Calculated properties

Crystal & Space group & System & Method & Remark & Energy of substitution [eV] \\
\hline
KAuCdSe2 & P-1 & Sr substituting for K, 1 in 6 & r²SCAN & doubtful: it includes the strain energy of another functional's geometry & -0.21 \\
Ga4Al3P2As5 & R3m & Si substituting for Ga (site 3 of 4), 1 in 12 & GGA-PBEsol & doubtful: it relaxed to a cell whose proportions differ from the given one's by over 8% & 1.35 \\
α-SrSiO3 & C2/c & Au substituting for Si (site 2 of 2), 1 in 6 & HSE & - & 12.30 \\
orthorhombic LaScO3 & Pnma & Cd substituting for Sc, 1 in 8 & r²SCAN & - & 8.54 \\
4Hc-TaSe2 & #186 & Ti incorporated on the Ta sublattice (site 1 of 2), sublattice concentration 1/16 & LDA & doubtful: it includes the strain energy of another functional's geometry & -0.66 \\
Ti-Ni-Zn compound TiNi6Zn & #123 & Fe incorporated on the Ni sublattice (site 2 of 2), sublattice concentration 1/24 & GGA-PBEsol & - & 0.44 \\
ruthenium oxide (RuO2) & #205 & Br incorporated on the O sublattice, sublattice concentration 1/16 & r²SCAN & - & 4.81 \\
high-pressure clinoenstatite (MgSiO3) & #15 & Cr incorporated on the Si sublattice, sublattice concentration 1/8 & r²SCAN & - & 3.33 \\
CsBC4N4 & C2/c & Ge substituting for B, 1 in 4 & BEEF-vdW & - & 4.42 \\
Zn2SiO4-V & - & Ge incorporated on the Si sublattice, sublattice concentration 1/4 & SevenNet-0 (machine-learned potential) & - & 3.05 \\
Ta4CN3 & #187 & O incorporated on the N sublattice (site 1 of 2), sublattice concentration 1/12 & GGA-PBEsol & - & -1.35 \\
Y4C2Te & #11 & P incorporated on the Te sublattice, sublattice concentration 1/4 & LDA & doubtful: it includes the strain energy of another functional's geometry & -0.21 \\